Computed values

ZrTe3 in P4/mmm / MACE-MPA-0 (machine-learned potential) (remark: without LO-TO splitting) / highest phonon wavenumber at q = 0 (without LO–TO splitting): 153 1/cm [observed: ZrTe3 (P21/m): highest zone-centre phonon 216 cm⁻¹ (Ag diatomic Te-Te stretch, Raman)]
NiAl2Cu3 in #47 / SevenNet-l3i5 (machine-learned potential) (remark: without LO-TO splitting) / highest phonon wavenumber at q = 0 (without LO–TO splitting): 305 1/cm